Relaxed structures from a DFT study of these cases:
- H2 adsorbed on a full inhibitor layer of HCOOH (bound by HCOOH → CHO2* + ½ H2; 5.6 per nm²) on bare TiN(100)
- the reaction CHO2* + H2 → HCOOH + H* at a full inhibitor layer of HCOOH (bound by HCOOH → CHO2* + ½ H2; 5.6 per nm²) on bare TiN(100)

They can include metastable forms and reference structures, such as a clean host or a free molecule. Learned potentials proposed many of the starting structures, and made any amorphous part.

A slab (C10H12N80O20Ti80), relaxed in r2SCAN+rVV10 with the first 80 atoms held:
202
Lattice="13.3585 0 0 0 13.3585 0 0 0 25" pbc="T T F"
N 0 0 6
N 6.679 0 6
Ti 4.676 0.668 6
Ti 11.355 0.668 6
N 2.672 1.336 6
N 9.351 1.336 6
Ti 0.668 2.004 6
Ti 7.347 2.004 6
N 5.343 2.672 6
N 12.023 2.672 6
Ti 3.34 3.34 6
Ti 10.019 3.34 6
N 1.336 4.008 6
N 8.015 4.008 6
Ti 6.011 4.676 6
Ti 12.691 4.676 6
N 4.008 5.343 6
N 10.687 5.343 6
Ti 2.004 6.011 6
Ti 8.683 6.011 6
N 0 6.679 6
N 6.679 6.679 6
Ti 4.676 7.347 6
Ti 11.355 7.347 6
N 2.672 8.015 6
N 9.351 8.015 6
Ti 0.668 8.683 6
Ti 7.347 8.683 6
N 5.343 9.351 6
N 12.023 9.351 6
Ti 3.34 10.019 6
Ti 10.019 10.019 6
N 1.336 10.687 6
N 8.015 10.687 6
Ti 6.011 11.355 6
Ti 12.691 11.355 6
N 4.008 12.023 6
N 10.687 12.023 6
Ti 2.004 12.691 6
Ti 8.683 12.691 6
Ti 0 0 8.112
Ti 6.679 0 8.112
N 4.676 0.668 8.112
N 11.355 0.668 8.112
Ti 2.672 1.336 8.112
Ti 9.351 1.336 8.112
N 0.668 2.004 8.112
N 7.347 2.004 8.112
Ti 5.343 2.672 8.112
Ti 12.023 2.672 8.112
N 3.34 3.34 8.112
N 10.019 3.34 8.112
Ti 1.336 4.008 8.112
Ti 8.015 4.008 8.112
N 6.011 4.676 8.112
N 12.691 4.676 8.112
Ti 4.008 5.343 8.112
Ti 10.687 5.343 8.112
N 2.004 6.011 8.112
N 8.683 6.011 8.112
Ti 0 6.679 8.112
Ti 6.679 6.679 8.112
N 4.676 7.347 8.112
N 11.355 7.347 8.112
Ti 2.672 8.015 8.112
Ti 9.351 8.015 8.112
N 0.668 8.683 8.112
N 7.347 8.683 8.112
Ti 5.343 9.351 8.112
Ti 12.023 9.351 8.112
N 3.34 10.019 8.112
N 10.019 10.019 8.112
Ti 1.336 10.687 8.112
Ti 8.015 10.687 8.112
N 6.011 11.355 8.112
N 12.691 11.355 8.112
Ti 4.008 12.023 8.112
Ti 10.687 12.023 8.112
N 2.004 12.691 8.112
N 8.683 12.691 8.112
Ti 4.669 0.666 10.218
Ti 11.353 0.664 10.215
N 2.672 1.34 10.249
Ti 0.67 2.008 10.215
Ti 7.354 2.005 10.219
Ti 3.351 3.346 10.223
Ti 10.026 3.337 10.222
Ti 6.023 4.672 10.222
Ti 12.695 4.68 10.237
Ti 2.008 6.01 10.225
Ti 8.69 6.014 10.229
Ti 11.361 7.343 10.235
Ti 4.674 7.352 10.226
Ti 0.662 8.687 10.235
Ti 7.349 8.678 10.226
Ti 3.333 10.017 10.23
Ti 10.014 10.019 10.226
Ti 5.999 11.358 10.221
Ti 12.686 11.35 10.236
Ti 1.997 12.693 10.22
Ti 8.672 12.684 10.222
N 6.673 0.002 10.251
N 9.351 1.332 10.25
N 5.349 2.669 10.252
N 12.026 2.673 10.253
N 1.341 4.009 10.255
N 8.024 4.008 10.255
N 4.016 5.346 10.255
N 10.691 5.342 10.261
N 0.004 6.68 10.264
N 6.681 6.678 10.257
N 2.668 8.016 10.258
N 9.354 8.015 10.259
N 5.342 9.352 10.256
N 12.018 9.351 10.263
N 1.331 10.689 10.261
N 8.006 10.684 10.255
N 3.999 12.023 10.254
N 10.682 12.02 10.255
N 13.355 13.357 10.251
N 11.348 0.66 12.247
N 0.675 2.011 12.246
N 4.646 0.662 12.286
N 7.377 2.009 12.288
N 10.04 3.308 12.29
N 3.381 3.351 12.285
N 6.039 4.649 12.29
N 2.027 5.988 12.29
N 8.678 6.031 12.301
N 11.37 7.321 12.303
N 4.667 7.369 12.297
N 0.654 8.71 12.303
N 7.356 8.662 12.298
N 3.345 10 12.302
N 9.996 10.042 12.29
N 5.984 11.38 12.289
N 1.984 12.722 12.288
N 8.642 12.678 12.285
Ti 6.659 0.004 12.358
Ti 13.347 0.001 12.355
Ti 2.67 1.349 12.354
Ti 9.353 1.321 12.355
Ti 5.363 2.667 12.361
Ti 12.034 2.669 12.359
Ti 1.353 4.007 12.366
Ti 8.037 4.003 12.366
N 12.702 4.668 12.369
Ti 4.031 5.342 12.364
Ti 10.698 5.333 12.378
Ti 0.008 6.67 12.382
Ti 6.684 6.677 12.368
Ti 2.669 8.016 12.369
Ti 9.353 8.015 12.372
Ti 5.338 9.352 12.365
Ti 12.016 9.359 12.381
Ti 1.326 10.698 12.379
Ti 7.99 10.689 12.364
N 12.68 11.361 12.367
Ti 3.987 12.027 12.365
Ti 10.67 12.022 12.365
O 6.484 0.307 14.383
O 13.203 0.325 14.379
O 9.452 0.98 14.384
O 2.568 1.686 14.383
O 5.527 2.35 14.388
O 12.185 2.336 14.386
O 1.594 3.718 14.389
O 8.353 4.143 14.389
O 10.364 5.163 14.394
O 4.359 5.475 14.39
O 6.364 6.508 14.39
O 0.351 6.836 14.398
O 2.363 7.851 14.389
O 9.664 8.185 14.392
O 11.678 9.197 14.396
O 5.653 9.525 14.387
O 7.658 10.557 14.39
O 1.655 10.882 14.398
O 3.666 11.903 14.389
O 10.428 12.308 14.388
C 5.997 1.323 14.944
C 12.696 1.33 14.939
C 2.15 2.734 14.94
C 5.367 5.982 14.949
C 6.65 10.051 14.948
C 9.87 13.289 14.94
C 9.356 4.658 14.951
C 1.359 7.342 14.954
C 10.67 8.692 14.953
C 2.654 11.406 14.952
H 5.982 1.311 16.043
H 12.703 1.327 16.041
H 2.274 2.791 16.032
H 9.349 4.666 16.05
H 5.377 5.963 16.048
H 6.637 10.069 16.047
H 9.742 13.229 16.031
H 1.366 7.342 16.052
H 10.668 8.694 16.052
H 2.646 11.432 16.051
H 4.006 8.672 16.421
H 4.026 8.659 17.166

A slab (C10H10N80O20Ti80), relaxed in r2SCAN+rVV10 with the first 80 atoms held:
200
Lattice="13.3585 0 0 0 13.3585 0 0 0 25" pbc="T T F"
N 0 0 6
N 6.679 0 6
Ti 4.676 0.668 6
Ti 11.355 0.668 6
N 2.672 1.336 6
N 9.351 1.336 6
Ti 0.668 2.004 6
Ti 7.347 2.004 6
N 5.343 2.672 6
N 12.023 2.672 6
Ti 3.34 3.34 6
Ti 10.019 3.34 6
N 1.336 4.008 6
N 8.015 4.008 6
Ti 6.011 4.676 6
Ti 12.691 4.676 6
N 4.008 5.343 6
N 10.687 5.343 6
Ti 2.004 6.011 6
Ti 8.683 6.011 6
N 0 6.679 6
N 6.679 6.679 6
Ti 4.676 7.347 6
Ti 11.355 7.347 6
N 2.672 8.015 6
N 9.351 8.015 6
Ti 0.668 8.683 6
Ti 7.347 8.683 6
N 5.343 9.351 6
N 12.023 9.351 6
Ti 3.34 10.019 6
Ti 10.019 10.019 6
N 1.336 10.687 6
N 8.015 10.687 6
Ti 6.011 11.355 6
Ti 12.691 11.355 6
N 4.008 12.023 6
N 10.687 12.023 6
Ti 2.004 12.691 6
Ti 8.683 12.691 6
Ti 0 0 8.112
Ti 6.679 0 8.112
N 4.676 0.668 8.112
N 11.355 0.668 8.112
Ti 2.672 1.336 8.112
Ti 9.351 1.336 8.112
N 0.668 2.004 8.112
N 7.347 2.004 8.112
Ti 5.343 2.672 8.112
Ti 12.023 2.672 8.112
N 3.34 3.34 8.112
N 10.019 3.34 8.112
Ti 1.336 4.008 8.112
Ti 8.015 4.008 8.112
N 6.011 4.676 8.112
N 12.691 4.676 8.112
Ti 4.008 5.343 8.112
Ti 10.687 5.343 8.112
N 2.004 6.011 8.112
N 8.683 6.011 8.112
Ti 0 6.679 8.112
Ti 6.679 6.679 8.112
N 4.676 7.347 8.112
N 11.355 7.347 8.112
Ti 2.672 8.015 8.112
Ti 9.351 8.015 8.112
N 0.668 8.683 8.112
N 7.347 8.683 8.112
Ti 5.343 9.351 8.112
Ti 12.023 9.351 8.112
N 3.34 10.019 8.112
N 10.019 10.019 8.112
Ti 1.336 10.687 8.112
Ti 8.015 10.687 8.112
N 6.011 11.355 8.112
N 12.691 11.355 8.112
Ti 4.008 12.023 8.112
Ti 10.687 12.023 8.112
N 2.004 12.691 8.112
N 8.683 12.691 8.112
Ti 4.669 0.666 10.22
Ti 11.353 0.664 10.215
N 2.672 1.34 10.25
N 9.351 1.331 10.249
Ti 0.67 2.008 10.215
Ti 7.353 2.005 10.218
Ti 3.351 3.346 10.222
Ti 10.026 3.337 10.22
Ti 6.023 4.673 10.221
Ti 12.695 4.68 10.236
Ti 2.008 6.011 10.226
Ti 8.69 6.014 10.23
Ti 11.361 7.343 10.236
Ti 4.674 7.352 10.226
Ti 0.662 8.687 10.235
Ti 7.349 8.678 10.226
Ti 3.333 10.016 10.23
Ti 10.014 10.019 10.226
Ti 5.999 11.358 10.223
Ti 12.686 11.351 10.236
Ti 1.997 12.693 10.221
Ti 8.672 12.684 10.222
N 6.673 0.002 10.253
N 5.349 2.67 10.251
N 12.026 2.673 10.252
N 1.341 4.009 10.255
N 8.024 4.008 10.253
N 4.016 5.346 10.254
N 10.691 5.341 10.261
N 0.004 6.679 10.263
N 6.681 6.678 10.257
N 2.668 8.016 10.259
N 9.354 8.015 10.259
N 5.342 9.352 10.257
N 12.018 9.351 10.264
N 1.331 10.689 10.261
N 8.006 10.684 10.255
N 3.999 12.022 10.255
N 10.682 12.021 10.255
N 13.355 13.357 10.252
N 11.348 0.661 12.246
N 0.675 2.011 12.246
N 4.647 0.662 12.289
N 7.377 2.01 12.285
N 10.039 3.308 12.287
N 3.381 3.352 12.284
N 6.038 4.651 12.288
N 2.027 5.988 12.29
N 8.678 6.03 12.303
N 11.369 7.32 12.303
N 4.667 7.368 12.298
N 0.653 8.709 12.303
N 7.356 8.661 12.298
N 3.345 9.999 12.302
N 9.996 10.043 12.29
N 5.984 11.381 12.292
N 1.983 12.722 12.289
N 8.642 12.679 12.286
Ti 6.659 0.006 12.361
Ti 13.347 0.002 12.357
Ti 9.353 1.321 12.353
Ti 2.67 1.35 12.354
Ti 5.363 2.669 12.357
Ti 12.034 2.67 12.356
Ti 1.353 4.008 12.365
Ti 8.037 4.003 12.364
N 12.701 4.669 12.368
Ti 4.031 5.341 12.363
Ti 10.697 5.332 12.379
Ti 0.007 6.67 12.381
Ti 6.684 6.676 12.368
Ti 2.669 8.016 12.372
Ti 9.353 8.014 12.372
Ti 5.339 9.353 12.368
Ti 12.016 9.36 12.381
Ti 1.325 10.698 12.378
Ti 7.991 10.69 12.364
N 12.679 11.361 12.368
Ti 3.985 12.026 12.367
Ti 10.67 12.022 12.365
O 6.505 0.333 14.389
O 13.2 0.333 14.383
O 9.457 0.987 14.383
O 2.571 1.689 14.384
O 12.18 2.343 14.382
O 5.547 2.374 14.383
O 1.594 3.72 14.389
O 8.357 4.123 14.388
O 10.367 5.145 14.398
O 4.358 5.471 14.388
O 6.365 6.501 14.391
O 0.345 6.833 14.396
O 2.358 7.846 14.392
O 9.665 8.181 14.392
O 11.678 9.196 14.396
O 5.661 9.519 14.39
O 7.666 10.552 14.39
O 1.654 10.871 14.396
O 3.665 11.891 14.391
O 10.429 12.312 14.389
C 12.69 1.338 14.939
C 6.049 1.366 14.944
C 2.152 2.738 14.94
C 5.367 5.975 14.948
C 6.662 10.038 14.949
C 9.875 13.297 14.94
C 9.368 4.621 14.952
C 1.352 7.338 14.953
C 10.671 8.69 14.953
C 2.659 11.382 14.952
H 12.689 1.339 16.041
H 6.094 1.394 16.042
H 2.277 2.796 16.031
H 5.375 5.954 16.047
H 6.659 10.043 16.048
H 9.751 13.24 16.032
H 9.376 4.593 16.05
H 1.355 7.335 16.052
H 10.667 8.693 16.052
H 2.658 11.386 16.051

A slab (C9H10N80O18Ti80), relaxed in r2SCAN+rVV10 with the first 80 atoms held:
197
Lattice="13.3585 0 0 0 13.3585 0 0 0 25" pbc="T T F"
N 0 0 6
N 6.679 0 6
Ti 4.676 0.668 6
Ti 11.355 0.668 6
N 2.672 1.336 6
N 9.351 1.336 6
Ti 0.668 2.004 6
Ti 7.347 2.004 6
N 5.343 2.672 6
N 12.023 2.672 6
Ti 3.34 3.34 6
Ti 10.019 3.34 6
N 1.336 4.008 6
N 8.015 4.008 6
Ti 6.011 4.676 6
Ti 12.691 4.676 6
N 4.008 5.343 6
N 10.687 5.343 6
Ti 2.004 6.011 6
Ti 8.683 6.011 6
N 0 6.679 6
N 6.679 6.679 6
Ti 4.676 7.347 6
Ti 11.355 7.347 6
N 2.672 8.015 6
N 9.351 8.015 6
Ti 0.668 8.683 6
Ti 7.347 8.683 6
N 5.343 9.351 6
N 12.023 9.351 6
Ti 3.34 10.019 6
Ti 10.019 10.019 6
N 1.336 10.687 6
N 8.015 10.687 6
Ti 6.011 11.355 6
Ti 12.691 11.355 6
N 4.008 12.023 6
N 10.687 12.023 6
Ti 2.004 12.691 6
Ti 8.683 12.691 6
Ti 0 0 8.112
Ti 6.679 0 8.112
N 4.676 0.668 8.112
N 11.355 0.668 8.112
Ti 2.672 1.336 8.112
Ti 9.351 1.336 8.112
N 0.668 2.004 8.112
N 7.347 2.004 8.112
Ti 5.343 2.672 8.112
Ti 12.023 2.672 8.112
N 3.34 3.34 8.112
N 10.019 3.34 8.112
Ti 1.336 4.008 8.112
Ti 8.015 4.008 8.112
N 6.011 4.676 8.112
N 12.691 4.676 8.112
Ti 4.008 5.343 8.112
Ti 10.687 5.343 8.112
N 2.004 6.011 8.112
N 8.683 6.011 8.112
Ti 0 6.679 8.112
Ti 6.679 6.679 8.112
N 4.676 7.347 8.112
N 11.355 7.347 8.112
Ti 2.672 8.015 8.112
Ti 9.351 8.015 8.112
N 0.668 8.683 8.112
N 7.347 8.683 8.112
Ti 5.343 9.351 8.112
Ti 12.023 9.351 8.112
N 3.34 10.019 8.112
N 10.019 10.019 8.112
Ti 1.336 10.687 8.112
Ti 8.015 10.687 8.112
N 6.011 11.355 8.112
N 12.691 11.355 8.112
Ti 4.008 12.023 8.112
Ti 10.687 12.023 8.112
N 2.004 12.691 8.112
N 8.683 12.691 8.112
N 6.672 0.002 10.25
Ti 4.673 0.685 10.215
Ti 11.359 0.66 10.22
N 9.354 1.332 10.25
Ti 0.674 2.004 10.218
Ti 7.355 2.005 10.218
N 5.35 2.674 10.25
Ti 3.347 3.346 10.223
Ti 10.026 3.337 10.221
Ti 6.022 4.67 10.223
Ti 12.696 4.675 10.234
Ti 2.007 6.016 10.229
Ti 8.688 6.015 10.229
Ti 11.363 7.342 10.235
Ti 4.674 7.357 10.229
Ti 0.666 8.699 10.238
Ti 7.347 8.678 10.227
Ti 3.314 10.006 10.232
Ti 10.011 10.022 10.227
N 1.331 10.688 10.23
Ti 6.017 11.349 10.217
Ti 12.698 11.345 10.234
N 3.999 12.023 10.237
Ti 1.975 12.683 10.226
Ti 8.671 12.687 10.219
N 2.671 1.335 10.252
N 12.027 2.67 10.252
N 1.341 4.01 10.257
N 8.024 4.008 10.255
N 4.015 5.348 10.257
N 10.691 5.342 10.261
N 0.004 6.68 10.266
N 6.679 6.678 10.258
N 2.667 8.014 10.265
N 9.355 8.015 10.259
N 5.338 9.354 10.26
N 12.017 9.35 10.268
N 8.011 10.684 10.252
N 10.684 12.02 10.258
N 13.353 13.356 10.259
N 0.677 2.006 12.248
Ti 3.987 12.025 12.22
N 4.646 0.658 12.289
N 11.347 0.66 12.251
N 7.375 2.008 12.287
N 10.038 3.308 12.286
N 3.381 3.351 12.285
N 6.039 4.652 12.289
N 2.025 5.985 12.291
N 8.676 6.03 12.3
N 11.369 7.32 12.303
N 4.664 7.374 12.299
N 0.651 8.705 12.298
N 7.353 8.663 12.299
N 9.997 10.042 12.29
N 5.981 11.384 12.29
N 2.001 12.7 12.35
N 8.641 12.68 12.282
Ti 6.659 0.008 12.356
Ti 2.673 1.342 12.36
Ti 9.353 1.319 12.355
Ti 5.36 2.664 12.358
Ti 12.032 2.669 12.358
Ti 1.354 4.005 12.369
Ti 8.035 4.004 12.365
N 12.701 4.668 12.365
Ti 4.03 5.341 12.366
Ti 10.697 5.333 12.378
Ti 0.006 6.666 12.386
Ti 6.681 6.68 12.37
Ti 2.67 8.024 12.388
Ti 9.35 8.015 12.371
Ti 5.336 9.362 12.374
Ti 12.014 9.356 12.391
N 3.339 10.026 12.354
Ti 7.988 10.692 12.362
N 12.675 11.361 12.358
Ti 10.669 12.022 12.368
Ti 13.353 13.356 12.377
Ti 1.326 10.7 12.455
H 1.351 10.704 14.183
O 6.473 0.31 14.392
O 13.181 0.351 14.39
O 9.449 0.982 14.384
O 2.585 1.69 14.385
O 5.55 2.369 14.388
O 12.169 2.364 14.381
O 1.593 3.713 14.39
O 8.357 4.132 14.388
O 10.366 5.154 14.393
O 4.36 5.47 14.389
O 6.361 6.51 14.391
O 0.333 6.832 14.393
O 2.361 7.812 14.395
O 9.649 8.173 14.389
O 11.661 9.188 14.398
O 5.662 9.549 14.398
O 7.683 10.55 14.391
O 10.423 12.308 14.387
C 6.026 1.349 14.948
C 12.671 1.357 14.943
C 2.157 2.734 14.943
C 9.365 4.637 14.95
C 5.364 5.983 14.949
C 9.869 13.292 14.941
C 1.348 7.322 14.955
C 10.654 8.681 14.954
C 6.678 10.042 14.954
H 6.053 1.363 16.047
H 12.664 1.357 16.044
H 2.28 2.792 16.034
H 9.369 4.623 16.049
H 5.369 5.97 16.048
H 9.749 13.234 16.032
H 1.348 7.319 16.053
H 10.651 8.682 16.052
H 6.687 10.03 16.053
